Relaxed structures from a DFT study of As on Ga's site next to Se on As's site in GaAs (F-43m)

They can include metastable forms and reference structures, such as a clean host or a free molecule. Learned potentials proposed many of the starting structures, and made any amorphous part.

A periodic cell (As128Ga127Se, charge +1), relaxed in HSE06:
256
Lattice="-11.3671 11.3671 11.3671 11.3671 -11.3671 11.3671 11.3671 11.3671 -11.3671" pbc="T T T"
Ga 11.36 11.347 -11.347
As 12.787 9.934 -9.935
As 9.942 12.785 -9.944
Ga 11.364 8.519 -8.52
Ga 8.524 11.365 -8.521
As 7.112 7.101 -7.101
As 12.788 7.104 -7.104
As 9.947 9.949 -7.101
Ga 5.714 5.672 -5.672
Ga 11.366 5.688 -5.688
Ga 17.042 5.678 -5.679
Ga 8.528 8.531 -5.68
Ga 14.204 8.525 -5.68
Ga 8.522 14.206 -5.681
As 7.123 4.254 -4.254
As 12.791 4.273 -4.273
As 9.949 7.11 -4.265
As 7.107 9.949 -4.257
As 4.261 12.787 -4.263
As 4.345 7.076 -4.179
Ga 11.365 2.86 -2.861
Ga 5.681 2.844 -2.844
Ga 17.049 2.839 -2.839
Ga 2.852 5.672 -2.811
Ga 8.535 5.691 -2.841
Ga 14.208 5.684 -2.84
Ga 5.735 8.53 -2.79
Ga 11.368 8.529 -2.84
Ga 8.529 11.374 -2.839
Ga 5.686 14.209 -2.839
Ga 2.841 17.05 -2.84
As 1.423 1.388 -1.388
As 7.098 1.427 -1.427
As 12.79 1.446 -1.446
As 18.465 1.416 -1.416
As 4.271 4.254 -1.402
As 9.952 4.273 -1.427
As 15.63 4.26 -1.42
As 1.423 7.101 -1.413
As 7.136 7.101 -1.389
As 12.79 7.107 -1.423
As 4.267 9.949 -1.418
As 9.948 9.95 -1.419
As 7.108 12.794 -1.416
As 4.264 15.629 -1.42
Ga 11.298 0.074 -0.074
Ga 5.65 0.02 -0.02
Ga 17.047 -0.007 0.006
Ga 2.833 2.841 0.01
Ga 14.206 2.843 0.002
Ga 19.885 2.839 0.004
Ga 8.505 2.875 -0.02
Ga 5.684 5.691 0.01
Ga 11.37 5.69 0
Ga 2.845 8.531 0.003
Ga 8.545 8.531 0.02
Ga 0.003 11.365 -0.001
Ga 5.686 11.374 0.004
Ga 2.844 14.206 -0.003
Ga 2.834 19.888 0
As 7.059 -1.4 1.4
As 12.7 -1.351 1.351
As 18.471 -1.424 1.424
As 4.251 1.426 1.427
As 15.609 1.399 1.424
As 9.925 1.465 1.4
As 1.415 4.264 1.424
As 7.098 4.273 1.427
As 12.791 4.268 1.419
As 18.461 4.253 1.424
As -1.424 7.101 1.422
As 4.26 7.11 1.424
As 9.957 7.105 1.432
As 1.424 9.949 1.422
As 7.106 9.95 1.423
As -1.419 12.785 1.417
As 4.271 12.798 1.424
As 1.421 15.626 1.416
As -1.42 18.468 1.418
As 4.256 18.468 1.419
Ga 5.663 -2.836 2.835
As 11.348 -2.823 2.823
Ga 17.062 -2.848 2.848
Ga 2.834 0 2.845
Ga 8.451 0.074 2.774
Ga -0.005 2.84 2.843
Ga 17.038 2.829 2.846
Ga 5.664 2.86 2.84
Ga 11.36 2.861 2.835
Ga 2.836 5.688 2.841
Ga 8.525 5.69 2.845
Ga 14.212 5.687 2.841
Ga 0.005 8.519 2.839
Ga 5.684 8.529 2.843
Ga 11.372 8.528 2.847
Ga -2.822 11.347 2.835
Ga 2.847 11.372 2.841
Ga 8.526 11.367 2.846
Ga 0.001 14.207 2.838
Ga 5.695 14.22 2.846
Ga 2.837 17.047 2.841
Ga 14.174 -0.008 2.856
As 9.876 -1.352 4.175
As 7.087 -4.258 4.258
As 4.256 -1.419 4.266
As 15.614 -1.442 4.259
As 1.417 1.422 4.265
As 7.079 1.445 4.265
As 12.783 1.438 4.258
As 18.465 1.413 4.265
As -1.426 4.259 4.263
As 4.252 4.272 4.266
As 9.944 4.268 4.266
As 15.629 4.262 4.262
As 1.421 7.104 4.264
As 7.102 7.107 4.265
As 12.788 7.103 4.263
As -1.41 9.934 4.262
As 9.943 9.945 4.266
As 4.266 9.95 4.263
As -4.231 12.755 4.266
As 1.423 12.789 4.259
As 7.111 12.793 4.265
As -1.418 15.631 4.257
As 4.262 15.629 4.262
Se 13.11 -4.585 4.585
Ga 8.533 -2.857 5.649
Ga 11.381 -0.008 5.649
Ga -0.001 0.005 5.69
Ga 5.682 -0.002 5.681
Ga 17.044 -0.005 5.686
Ga 2.841 2.84 5.683
Ga 8.527 2.843 5.681
Ga 14.213 2.85 5.689
Ga -5.683 5.683 5.683
Ga -0.001 5.68 5.679
Ga 5.685 5.684 5.683
Ga 11.366 5.687 5.687
Ga -2.842 8.521 5.676
Ga 2.845 8.525 5.679
Ga 8.52 8.525 5.69
Ga 14.204 8.526 5.679
Ga 0.003 11.367 5.676
Ga 5.685 11.369 5.686
Ga 11.361 11.363 5.687
Ga -2.832 14.208 5.675
Ga 2.841 14.207 5.683
Ga 11.372 -5.813 5.812
Ga 14.337 -2.848 5.812
As 7.104 -7.104 7.104
As 4.262 -4.262 7.104
As 9.966 -4.259 7.089
As 1.421 -1.417 7.108
As 7.126 -1.425 7.084
As 12.783 -1.442 7.089
As -1.418 1.431 7.114
As 4.264 1.42 7.105
As 9.949 1.399 7.084
As -4.262 4.262 7.106
As 1.419 4.262 7.104
As 7.105 4.26 7.105
As 12.786 4.262 7.104
As -1.423 7.101 7.099
As 4.262 7.105 7.104
As 9.941 7.104 7.108
As 15.619 7.1 7.094
As -4.269 9.939 7.093
As 1.424 9.948 7.099
As 7.093 9.943 7.114
As 12.782 9.942 7.102
As -7.096 12.769 7.113
As -1.415 12.793 7.093
As 4.263 12.787 7.106
As 9.942 12.785 7.11
As 12.816 -7.188 7.188
Ga 8.529 -5.687 8.519
Ga 5.695 -2.846 8.513
Ga 11.372 -2.848 8.537
Ga 2.844 0.002 8.528
Ga 8.531 -0.007 8.522
Ga 14.211 -0.005 8.519
Ga 5.686 2.839 8.525
Ga 11.371 2.829 8.513
Ga 0.004 2.853 8.538
Ga -2.841 5.686 8.524
Ga 2.846 5.678 8.517
Ga 8.522 5.68 8.528
Ga -5.703 8.526 8.506
Ga -0.007 8.531 8.506
Ga 5.671 8.521 8.538
Ga 11.363 8.524 8.527
Ga -2.862 11.387 8.492
Ga 2.839 11.365 8.524
Ga 8.518 11.362 8.528
Ga 11.361 -8.578 8.578
As 9.942 -7.11 9.949
As 7.111 -4.266 9.94
As 4.271 -1.424 9.936
As 9.949 -1.424 9.946
As 7.108 1.416 9.94
As 12.79 1.413 9.94
As 4.261 4.263 9.947
As 9.949 4.253 9.936
As -4.288 7.102 9.921
As 1.416 7.109 9.929
As 12.784 7.102 9.945
As -7.116 9.939 9.94
As 9.942 9.943 9.948
As -1.442 9.967 9.902
As 1.423 1.426 9.953
As -1.418 4.283 9.968
As 7.098 7.101 9.953
As 4.242 9.942 9.968
Ga -2.916 8.593 11.293
Ga 5.685 -5.687 11.364
Ga 11.361 -5.687 11.371
Ga 2.847 -2.842 11.362
Ga 8.526 -2.846 11.366
Ga 0.003 0 11.368
Ga 5.686 -0.005 11.36
Ga -2.836 2.845 11.373
Ga 2.844 2.847 11.372
Ga 8.529 2.839 11.36
Ga -5.686 5.686 11.369
Ga 0.014 5.717 11.375
Ga 5.677 5.681 11.372
Ga 11.366 5.677 11.362
Ga 2.807 8.51 11.375
Ga 8.524 8.521 11.368
As -1.491 7.192 12.719
As 4.266 -4.263 12.783
As 1.424 -1.423 12.785
As 7.106 -1.424 12.784
As -1.418 1.421 12.791
As 4.267 1.418 12.785
As -4.241 4.283 12.792
As 1.416 4.277 12.808
As 7.107 4.257 12.785
As 4.247 7.108 12.808
Ga 8.52 -5.69 14.208
Ga 5.684 -2.844 14.205
Ga 2.845 -0.004 14.203
Ga 0.005 2.83 14.215
Ga 5.735 2.789 14.203
Ga 2.97 5.554 14.214
Ga -2.834 5.717 14.223
Ga 8.528 5.68 14.203
As 7.102 -4.265 15.626
As 4.26 -1.425 15.624
As 1.423 1.412 15.633
As -1.401 4.277 15.626
As 4.345 4.179 15.658
Ga 5.684 -0.01 17.042
Ga -2.838 2.847 17.053
Ga 2.852 2.811 17.062
Ga 2.833 -0.01 19.893

A periodic cell (As128Ga127Se, charge +1), relaxed in DD-r2SCAN (8.6% exact exchange):
256
Lattice="-11.3151 11.3151 11.3151 11.3151 -11.3151 11.3151 11.3151 11.3151 -11.3151" pbc="T T T"
Ga 11.308 11.295 -11.295
As 12.727 9.89 -9.889
Ga 11.311 8.481 -8.48
Ga 8.485 11.314 -8.482
As 7.078 7.069 -7.069
As 12.729 7.072 -7.071
As 9.901 9.904 -7.069
Ga 11.313 5.663 -5.662
Ga 16.963 5.653 -5.652
Ga 8.488 8.492 -5.654
Ga 14.139 8.487 -5.654
Ga 8.482 14.142 -5.655
Ga 5.687 5.646 -5.646
As 12.732 4.254 -4.253
As 7.09 4.235 -4.234
As 4.326 7.045 -4.159
As 9.902 7.078 -4.245
As 7.074 9.904 -4.238
Ga 5.654 2.831 -2.831
Ga 11.312 2.848 -2.848
Ga 16.971 2.826 -2.826
Ga 2.839 5.646 -2.798
Ga 8.495 5.666 -2.828
Ga 14.142 5.658 -2.827
Ga 5.709 8.492 -2.775
Ga 11.315 8.491 -2.827
Ga 8.489 11.323 -2.826
Ga 5.659 14.145 -2.826
Ga 2.827 16.973 -2.827
As 1.416 1.382 -1.381
As 7.065 1.421 -1.42
As 12.73 1.44 -1.44
As 18.38 1.41 -1.41
As 4.25 4.235 -1.395
As 15.557 4.242 -1.414
As 9.906 4.255 -1.42
As 1.416 7.069 -1.406
As 7.103 7.069 -1.381
As 12.73 7.076 -1.416
As 4.247 9.904 -1.411
As 9.902 9.905 -1.412
As 7.075 12.736 -1.41
As 4.243 15.558 -1.414
Ga 11.248 0.074 -0.073
Ga 5.623 0.02 -0.019
Ga 16.968 -0.006 0.006
Ga 2.819 2.828 0.01
Ga 14.14 2.831 0.002
Ga 19.793 2.827 0.005
Ga 8.465 2.862 -0.02
Ga 5.657 5.666 0.01
Ga 11.317 5.665 0
Ga 2.831 8.492 0.004
Ga 8.505 8.493 0.02
Ga 0.002 11.314 0
Ga 5.659 11.323 0.005
Ga 2.83 14.142 -0.003
Ga 2.82 19.798 0
As 12.647 -1.342 1.343
As 7.027 -1.394 1.394
As 18.386 -1.417 1.418
As 4.231 1.421 1.421
As 15.538 1.394 1.418
As 21.21 1.413 1.417
As 9.879 1.458 1.394
As 1.407 4.245 1.418
As 12.731 4.249 1.413
As 18.376 4.235 1.418
As 7.065 4.254 1.421
As 4.24 7.078 1.418
As 9.911 7.073 1.426
As 1.416 9.904 1.416
As 7.073 9.905 1.417
As 4.251 12.74 1.418
As 1.413 15.555 1.41
As 4.236 18.384 1.413
Ga 5.637 -2.822 2.822
As 11.296 -2.81 2.814
Ga 16.983 -2.834 2.835
Ga 2.82 0 2.833
Ga 14.11 -0.006 2.843
Ga 8.41 0.076 2.763
Ga -0.005 2.828 2.83
Ga 5.636 2.849 2.828
Ga 11.307 2.848 2.822
Ga 16.96 2.818 2.833
Ga 2.822 5.663 2.828
Ga 8.485 5.665 2.833
Ga 14.146 5.662 2.829
Ga 0.004 8.481 2.826
Ga 5.657 8.491 2.83
Ga 11.32 8.489 2.835
Ga -2.81 11.295 2.823
Ga 2.833 11.32 2.829
Ga 8.486 11.316 2.833
Ga 0 14.143 2.825
Ga 5.668 14.155 2.833
Ga 2.823 16.97 2.829
As 7.054 -4.238 4.239
As 4.236 -1.412 4.247
As 15.542 -1.434 4.239
As 9.825 -1.339 4.163
As 1.41 1.416 4.246
As 7.044 1.441 4.246
As 12.723 1.432 4.239
As 18.38 1.408 4.246
As -1.42 4.24 4.244
As 9.897 4.249 4.247
As 15.557 4.244 4.242
As 4.231 4.254 4.247
As 1.413 7.072 4.244
As 7.069 7.076 4.246
As 12.728 7.071 4.244
As -1.404 9.889 4.243
As 4.245 9.906 4.244
As 9.896 9.9 4.247
As -4.211 12.697 4.247
As 1.415 12.731 4.24
As 7.078 12.735 4.246
As -1.413 15.56 4.238
As 4.242 15.558 4.242
Se 13.055 -4.569 4.568
Ga 8.491 -2.842 5.625
Ga 11.327 -0.006 5.625
Ga -2.82 14.143 5.65
Ga -0.002 0.005 5.664
Ga 5.654 -0.001 5.656
Ga 16.965 -0.004 5.66
Ga 2.827 2.828 5.658
Ga 8.486 2.831 5.656
Ga 14.147 2.837 5.663
Ga -5.657 5.658 5.657
Ga -0.002 5.655 5.654
Ga 5.657 5.659 5.658
Ga 11.313 5.662 5.661
Ga -2.83 8.483 5.651
Ga 2.831 8.487 5.654
Ga 8.48 8.487 5.664
Ga 14.138 8.488 5.653
Ga 0.002 11.315 5.651
Ga 5.659 11.318 5.66
Ga 11.308 11.312 5.661
Ga 2.827 14.143 5.657
Ga 11.317 -5.786 5.787
Ga 14.272 -2.832 5.787
As 7.071 -7.071 7.071
As 4.242 -4.242 7.072
As 9.919 -4.238 7.057
As 1.413 -1.41 7.076
As 7.091 -1.417 7.053
As 12.723 -1.434 7.057
As -1.413 1.425 7.081
As 4.243 1.414 7.073
As 9.902 1.394 7.053
As 15.556 1.414 7.071
As -4.244 4.243 7.074
As 1.412 4.243 7.072
As 7.071 4.242 7.073
As 12.727 4.244 7.072
As -1.418 7.069 7.067
As 4.242 7.073 7.072
As 9.895 7.072 7.076
As 15.546 7.069 7.062
As -4.25 9.894 7.061
As 1.416 9.903 7.067
As 7.06 9.898 7.081
As 12.722 9.898 7.07
As -7.065 12.711 7.081
As -1.409 12.736 7.061
As 4.242 12.729 7.074
As 9.896 12.727 7.077
As 12.755 -7.155 7.156
Ga 11.308 -8.539 8.54
Ga 8.49 -5.66 8.48
Ga 5.668 -2.832 8.475
Ga 11.319 -2.834 8.498
Ga 2.83 0.003 8.489
Ga 8.491 -0.006 8.484
Ga 14.145 -0.004 8.48
Ga 0.003 2.84 8.498
Ga 5.659 2.826 8.486
Ga 11.318 2.818 8.476
Ga -2.829 5.66 8.485
Ga 2.832 5.653 8.478
Ga 8.482 5.655 8.489
Ga -5.678 8.488 8.467
Ga -0.008 8.493 8.467
Ga 5.645 8.483 8.498
Ga 11.31 8.485 8.488
Ga -2.85 11.335 8.454
Ga 2.825 11.314 8.485
Ga 8.478 11.311 8.489
As 9.896 -7.077 9.904
As 7.078 -4.246 9.895
As 4.251 -1.417 9.891
As 9.902 -1.417 9.901
As 1.416 1.42 9.908
As 7.075 1.41 9.895
As 12.731 1.407 9.895
As 4.241 4.244 9.901
As 9.902 4.235 9.891
As -1.413 4.263 9.922
As -4.27 7.07 9.876
As 1.408 7.077 9.884
As 7.065 7.069 9.908
As 12.725 7.07 9.899
As -7.084 9.894 9.895
As -1.436 9.921 9.858
As 4.223 9.898 9.922
As 9.895 9.898 9.903
Ga -2.904 8.553 11.242
Ga 5.659 -5.66 11.312
Ga 11.308 -5.66 11.319
Ga 2.833 -2.828 11.311
Ga 8.486 -2.832 11.315
Ga 0.002 0.001 11.317
Ga 5.659 -0.004 11.308
Ga -2.824 2.832 11.321
Ga 2.83 2.835 11.32
Ga 8.489 2.827 11.308
Ga -5.661 5.66 11.317
Ga 0.013 5.69 11.322
Ga 5.65 5.655 11.32
Ga 11.313 5.652 11.31
Ga 2.795 8.472 11.322
Ga 8.484 8.483 11.317
As 4.245 -4.243 12.725
As 9.897 -4.246 12.731
As 1.416 -1.415 12.727
As 7.073 -1.417 12.726
As -1.413 1.415 12.733
As 4.247 1.412 12.726
As 9.902 1.413 12.726
As 7.074 4.238 12.726
As -4.224 4.263 12.733
As 1.409 4.258 12.749
As 4.227 7.077 12.749
As 9.901 7.069 12.727
As -1.488 7.153 12.658
Ga 8.48 -5.663 14.144
Ga 5.657 -2.83 14.14
Ga 2.831 -0.003 14.138
Ga 0.004 2.818 14.15
Ga 5.71 2.776 14.138
Ga 2.958 5.528 14.146
Ga 8.488 5.655 14.138
Ga -2.824 5.69 14.158
As 7.069 -4.245 15.555
As 4.24 -1.417 15.553
As 1.416 1.407 15.562
As 4.326 4.159 15.586
As -1.396 4.258 15.554
Ga 5.657 -0.01 16.965
Ga -2.826 2.835 16.975
Ga 2.839 2.798 16.984
Ga 2.819 -0.01 19.802

A periodic cell (As128Ga127Se, charge +1), relaxed in r2SCAN:
256
Lattice="-11.3357 11.3357 11.3357 11.3357 -11.3357 11.3357 11.3357 11.3357 -11.3357" pbc="T T T"
Ga 11.328 11.316 -11.315
As 12.751 9.908 -9.907
Ga 11.332 8.496 -8.496
Ga 8.5 11.335 -8.498
As 7.092 7.082 -7.082
As 12.752 7.085 -7.084
As 9.919 9.922 -7.082
Ga 5.697 5.657 -5.657
Ga 11.333 5.673 -5.673
Ga 16.994 5.663 -5.663
Ga 8.504 8.508 -5.664
Ga 14.164 8.502 -5.664
Ga 8.498 14.168 -5.665
As 12.755 4.262 -4.261
As 9.921 7.091 -4.252
As 7.102 4.243 -4.242
As 4.332 7.057 -4.168
As 7.086 9.922 -4.245
Ga 11.333 2.853 -2.853
Ga 5.664 2.836 -2.836
Ga 17.001 2.832 -2.831
Ga 2.844 5.657 -2.803
Ga 8.51 5.676 -2.833
Ga 14.168 5.669 -2.832
Ga 5.719 8.508 -2.781
Ga 11.336 8.506 -2.832
Ga 8.505 11.343 -2.831
Ga 5.669 14.171 -2.831
Ga 2.832 17.004 -2.832
As 1.419 1.385 -1.384
As 7.078 1.423 -1.422
As 12.754 1.443 -1.442
As 18.414 1.413 -1.412
As 4.258 4.243 -1.398
As 15.586 4.25 -1.416
As 9.924 4.262 -1.422
As 1.418 7.082 -1.409
As 7.116 7.082 -1.384
As 12.753 7.088 -1.418
As 4.254 9.922 -1.414
As 9.92 9.923 -1.415
As 7.088 12.758 -1.412
As 4.251 15.586 -1.416
Ga 11.27 0.073 -0.072
Ga 5.634 0.02 -0.019
Ga 16.999 -0.005 0.006
Ga 2.824 2.833 0.01
Ga 14.166 2.836 0.002
Ga 19.829 2.832 0.005
Ga 8.481 2.866 -0.019
Ga 5.667 5.676 0.01
Ga 11.338 5.675 0
Ga 2.836 8.508 0.004
Ga 8.52 8.508 0.02
Ga 0.002 11.335 0
Ga 5.669 11.343 0.005
Ga 2.835 14.167 -0.002
Ga 2.826 19.834 0
As 12.676 -1.343 1.344
As 7.041 -1.397 1.397
As 18.419 -1.42 1.42
As 4.239 1.423 1.424
As 15.567 1.398 1.42
As 21.249 1.415 1.42
As 9.897 1.46 1.397
As 18.409 4.243 1.42
As 1.41 4.253 1.42
As 7.078 4.262 1.424
As 12.754 4.257 1.415
As 4.248 7.091 1.42
As 9.929 7.086 1.429
As 1.419 9.922 1.419
As 7.085 9.923 1.42
As 4.258 12.762 1.42
As 1.416 15.583 1.413
As 4.244 18.418 1.415
Ga 5.647 -2.827 2.828
As 11.321 -2.821 2.824
Ga 17.014 -2.839 2.84
Ga 2.826 0.001 2.838
Ga 14.137 -0.005 2.847
Ga 8.426 0.075 2.769
Ga -0.005 2.833 2.836
Ga 16.992 2.823 2.838
Ga 5.647 2.854 2.833
Ga 11.328 2.853 2.828
Ga 2.827 5.673 2.833
Ga 8.5 5.675 2.838
Ga 14.171 5.672 2.834
Ga 0.004 8.496 2.832
Ga 5.668 8.506 2.835
Ga 11.34 8.504 2.84
Ga -2.815 11.316 2.828
Ga 2.838 11.341 2.834
Ga 8.501 11.336 2.838
Ga 0 14.169 2.83
Ga 5.677 14.18 2.838
Ga 2.829 17.001 2.834
As 7.066 -4.246 4.247
As 15.571 -1.436 4.246
As 9.842 -1.341 4.176
As 12.747 1.435 4.247
As 1.418 12.754 4.248
As -1.415 15.589 4.246
As 4.244 -1.415 4.254
As 1.412 1.419 4.253
As 7.057 1.444 4.254
As 18.414 1.41 4.254
As -1.423 4.248 4.251
As 4.239 4.262 4.255
As 9.915 4.257 4.254
As 15.585 4.251 4.25
As 1.416 7.085 4.252
As 7.082 7.088 4.253
As 12.751 7.084 4.251
As -1.407 9.908 4.251
As 4.253 9.924 4.252
As 9.915 9.918 4.254
As -4.22 12.72 4.254
As 7.09 12.758 4.254
As 4.249 15.587 4.25
Se 13.073 -4.571 4.571
Ga 8.505 -2.846 5.637
Ga 11.347 -0.004 5.637
Ga -0.002 0.005 5.674
Ga 5.664 -0.001 5.666
Ga 16.997 -0.004 5.671
Ga 2.832 2.833 5.668
Ga 8.502 2.836 5.666
Ga 14.173 2.843 5.673
Ga -5.668 5.669 5.668
Ga -0.002 5.665 5.664
Ga 5.668 5.669 5.668
Ga 11.334 5.672 5.671
Ga -2.835 8.499 5.661
Ga 2.836 8.503 5.664
Ga 8.496 8.502 5.674
Ga 14.163 8.503 5.663
Ga 0.002 11.336 5.661
Ga 5.669 11.339 5.671
Ga 11.328 11.332 5.671
Ga -2.825 14.169 5.66
Ga 2.832 14.169 5.668
Ga 11.335 -5.797 5.797
Ga 14.298 -2.834 5.798
As 7.084 -7.084 7.084
As 4.249 -4.25 7.085
As 9.936 -4.245 7.07
As 1.416 -1.412 7.088
As 7.103 -1.419 7.067
As 12.746 -1.436 7.071
As -1.415 1.427 7.094
As 4.251 1.417 7.086
As 9.92 1.398 7.067
As 15.585 1.417 7.084
As 7.084 4.25 7.086
As -4.252 4.251 7.087
As 1.415 4.251 7.085
As 12.75 4.251 7.085
As -1.42 7.082 7.08
As 4.25 7.086 7.085
As 9.913 7.085 7.088
As 15.575 7.082 7.075
As -4.258 9.913 7.074
As 1.419 9.921 7.08
As 7.074 9.916 7.094
As 12.746 9.916 7.083
As -7.078 12.734 7.094
As 9.914 12.75 7.09
As -1.412 12.759 7.074
As 4.25 12.752 7.087
As 12.779 -7.167 7.168
Ga 8.505 -5.67 8.496
Ga 5.677 -2.838 8.492
Ga 11.34 -2.839 8.514
Ga 2.835 0.003 8.504
Ga 8.506 -0.005 8.499
Ga 14.171 -0.004 8.496
Ga 0.003 2.845 8.513
Ga 5.669 2.831 8.501
Ga 11.338 2.823 8.492
Ga -2.834 5.67 8.5
Ga 2.838 5.663 8.494
Ga 8.498 5.666 8.504
Ga -5.688 8.503 8.483
Ga -0.008 8.508 8.483
Ga 5.656 8.498 8.513
Ga 11.33 8.501 8.503
Ga 2.83 11.335 8.5
Ga 8.493 11.332 8.505
Ga -2.855 11.355 8.47
Ga 11.329 -8.554 8.554
As 9.914 -7.089 9.922
As 7.091 -4.253 9.913
As 4.258 -1.42 9.909
As 9.92 -1.42 9.919
As 1.418 1.423 9.926
As 7.088 1.413 9.914
As 12.754 1.41 9.913
As 9.92 4.243 9.909
As -1.416 4.269 9.939
As 4.249 4.252 9.919
As -4.278 7.083 9.893
As 1.411 7.089 9.902
As 7.078 7.082 9.926
As 12.748 7.083 9.918
As -7.097 9.913 9.913
As -1.438 9.939 9.876
As 4.232 9.916 9.939
As 9.914 9.917 9.921
Ga 5.669 -5.67 11.333
Ga 11.328 -5.671 11.339
Ga 2.838 -2.833 11.331
Ga 8.502 -2.837 11.336
Ga 0.002 0.001 11.337
Ga 5.669 -0.004 11.329
Ga -2.83 2.837 11.342
Ga 2.835 2.84 11.34
Ga 8.505 2.832 11.329
Ga -5.671 5.67 11.337
Ga 0.012 5.7 11.341
Ga 5.661 5.665 11.34
Ga 11.334 5.663 11.331
Ga 2.801 8.489 11.341
Ga 8.5 8.498 11.337
Ga -2.908 8.567 11.263
As 4.253 -4.251 12.748
As 7.086 -1.419 12.749
As 4.255 1.414 12.75
As 9.92 1.415 12.749
As 7.087 4.246 12.75
As -1.492 7.161 12.679
As 9.915 -4.253 12.754
As 1.418 -1.418 12.75
As -1.415 1.417 12.756
As -4.233 4.269 12.756
As 1.411 4.265 12.772
As 4.236 7.09 12.772
As 9.919 7.082 12.75
Ga 8.496 -5.673 14.17
Ga 5.668 -2.835 14.166
Ga 2.836 -0.003 14.164
Ga 0.004 2.823 14.176
Ga 5.719 2.781 14.164
Ga 2.963 5.537 14.169
Ga -2.83 5.699 14.183
Ga 8.504 5.665 14.164
As 7.082 -4.253 15.584
As 4.248 -1.42 15.581
As 1.419 1.409 15.59
As 4.333 4.168 15.614
As -1.399 4.265 15.582
Ga 5.668 -0.01 16.996
Ga -2.831 2.84 17.006
Ga 2.844 2.803 17.015
Ga 2.824 -0.01 19.839
